Simulation summary

With LC-ωPBE, we obtain for a Co-on-Si substitution (site 3 of 7) in Ge5Si7 (space group Pmm2) (site fraction 1/28) (remark: doubtful: the cell isn't fully relaxed) a calculated largest energy gap near the Fermi level of 0.513 eV, a calculated energy of the lowest unoccupied state relative to the highest occupied state of 0.000 eV, a total spin magnetic moment of the cell of 1 μ_B and a maximum local spin moment of 1.865 μ_B.